DFT results

r2SCAN+rVV10 run on CuZn (110) on Li2SiO3 (100) finished: spacing = 2.37 Å
r2SCAN+rVV10 run on Ir(111) on Al2O3(11−20) (corundum structure) finished: spacing = 1.97 Å